{"formula": "PrPa₂O₆", "sg": "P3̄m1", "xc": "r2SCAN meta-GGA", "energy required to liberate one O₂ molecule [eV per molecule]": 11.56, "mass loss as O₂ in the first decomposition step [%]": 4.6}
{"formula": "NaGdZn₆Ni₁₂O₃₂", "sg": "Cm", "xc": "HSE06 hybrid DFT", "remark": "the magnetic order is undecided", "largest local moment [Bohr magnetons]": 6.81, "volume magnetization μ0M [T]": 0.16}